DFT results

[LDA] Cu4 Li1 Ti1 (F-43m, #216): density of states within about 0.2 eV of the Fermi level = 0.768 states/eV per atom
[r²SCAN+rVV10] Ni2 Si1 Sr1 (R-3m, #166): density of states within about 0.2 eV of the Fermi level = 0.572 states/eV per atom, mean Fermi velocity = 5.118 10⁵ m/s
[OFR2] CuAl2-type iron digermanide, +1.6% isotropic strain within the (110) plane: density of states within about 0.2 eV of the Fermi level = 0.433 states/eV per atom, spin polarisation near the Fermi level = -1.43 %, largest spin moment on one atom = 1.605 μB; vs expt.: unstrained FeGe2 (I4/mcm): ordered moment = 1 μB (for Fe, 4.2 K, approximate)
[HISS] fcc copper, uniaxial [001] strain of -2%: density of states within about 0.2 eV of the Fermi level = 0.208 states/eV per atom, mean Fermi velocity = 15.57 10⁵ m/s